Computed values

crystal & case & theory & remark & isotropic hyperfine coupling constant A$_{iso}$ of the 57Fe nucleus with the most spin density, charge state +1 [MHz] \\
\hline
Fe replacing Ga near the interface of an amorphous Al$_2$O$_3$ layer on amorphous InGaZnO$_4$ & 0.4 Å from interface 2 in a-InGaZnO$_4$, coordinated by 5 O & HSE06 & one site in one model; this method missed its lab check & -10.8 \\